We ran RPBE on rescaled rev-vdW-DF2 geometries on Ir substituting for one Si atom at a depth of 2.6 Å in Si/Ti-terminated Ti5Si3(0001) (remark: the same calculation in rev-vdW-DF2 missed its lab check on pure metals; not fully relaxed; reference state: run without spin, though it may be magnetic) and found that its segregation energy (from the like site 5.1 Å deep, negative if this site is favored) is -0.37 eV.
When Ca on Ti's site at the I2 stacking fault on (0001) in Ti in P63/mmc is calculated with PBEsol on r²SCAN geometries (remark: not checked against measurements), the segregation energy (on the site nearest the fault plane, negative if bound) is -0.131 eV.
We ran BEEF-vdW on rescaled rev-vdW-DF2 geometries on Mg substituting for one Sc atom in the outermost atomic layer of Sc-terminated ScSi(010) (in the c < a < b setting) (remark: the same calculation in rev-vdW-DF2 missed its lab check on pure metals; reference state: run without spin, though it may be magnetic) and found that its segregation energy (from the like site 4.8 Å deep, negative if this site is favored) is -0.49 eV.
When substitutional Ti solute on the B site at a coherent (111) twin boundary in cubic boron phosphide in #216 (rotation twin, q = +1) is calculated with r²SCAN (VASP) (remark: not checked against measurements; uncertain by about 0.005 eV from the potential step across the fault), the segregation energy (on the site nearest the fault plane, negative if bound, from the side of the polar fault on which the guest's energy is lower) is 0.187 eV and the segregation energy (on the lowest site near the fault, negative if bound, from the side of the polar fault on which the guest's energy is lower) is -0.264 eV.
When Cu on Ag's site at the coherent twin boundary on (111) in Ag in Fm-3m is calculated with r²SCAN (VASP) (remark: not checked against measurements), the segregation energy (on the site nearest the fault plane, negative if bound) is 0.002 eV.
We ran HSE06 on r²SCAN geometries (VASP) on N_C at the ISF on the (111) plane in cubic carbon in #227 (charge state +1) (remark: not checked against measurements) and found that its segregation energy (on the site nearest the fault plane, negative if bound) is 0.027 eV and its segregation energy (on the lowest site near the fault, negative if bound) is 0.008 eV.